rev-vdW-DF2 gives monoclinic WMo2Ta3B6 (C2, monoclinic) (remark: doubtful: it includes the strain energy of another functional's geometry) a ΔH_mix relative to TaMoB2 (Amm2) and TaWB2 (Amm2) of -1.377 meV/atom.